Calculations on a regular Si-Si bond near the interface of SiO2 on relaxed Si0.5Ge0.5(001) (0.7 Å into the Si0.5Ge0.5 from interface 2, total charge 0, reaction: Si-Si + H2 → Si-H + H-Si) with r²SCAN (remark: one path at one site in one model; not checked against measurements) yield an initial-state energy, E_IS, with the lone neutral site and H2 in the gas phase as the energy zero of 0.26 eV, a transition-state energy, E_TS, with the bare neutral site and H2 in the gas phase as the energy zero of 2.25 eV and an energy of the final state with respect to the neutral site plus free H2 of 1.16 eV. Calculations on an O vacancy near the interface of amorphous ZrO2 on amorphous Al2O3 (5.2 Å into the amorphous Al2O3 from interface 1, total charge 0, reaction: the O vacancy + H2 → 2 H on its cations) with r²SCAN (remark: one path at one site in one model; not checked against measurements) yield an initial-state energy, E_IS, with the lone neutral site and H2 in the gas phase as the energy zero of 0.71 eV, a transition-state energy, E_TS, with the bare neutral site and H2 in the gas phase as the energy zero of 1.22 eV and an energy of the final state with respect to the neutral site plus free H2 of -0.84 eV. With HSE06+D3(BJ), we obtain for an O vacancy near the interface of amorphous SiO2 on monolayer MoS2 (3.2 Å into the amorphous SiO2 from interface 1, total charge 0, reaction: Si-Si + H2 → Si-H + H-Si) (remark: one path at one site in one model; may include a change elsewhere in the stack; not checked against measurements) an initial-state energy, E_IS, with the lone neutral site and H2 in the gas phase as the energy zero of -0.14 eV, a transition-state energy, E_TS, with the bare neutral site and H2 in the gas phase as the energy zero of 2.14 eV and an energy of the final state with respect to the neutral site plus free H2 of -0.97 eV. With RPBE, we obtain for O vacancy near the amorphous HfO2/amorphous SiO2 interface (1.3 Å into the amorphous HfO2 from interface 2, total charge 0, reaction: the O vacancy + H2 → 2 H on its cations) (remark: one path at one site in one model; not checked against measurements) an initial-state energy, E_IS, with the lone neutral site and H2 in the gas phase as the energy zero of 1.73 eV, a transition-state energy, E_TS, with the bare neutral site and H2 in the gas phase as the energy zero of 1.87 eV and an energy of the final state with respect to the neutral site plus free H2 of -0.15 eV.